Simulation summary

At the rigid-ion Morse (force field) level, tetragonal Ba₆SnSiO₁₀ (space group I4̄2m, tetragonal) (remark: doubtful: the cell and its end members may not have kept one structure) shows a mixing enthalpy with respect to I4/mcm Ba₃SiO₅ and I4/mcm Ba₃SnO₅ of 18.08 meV atom⁻¹.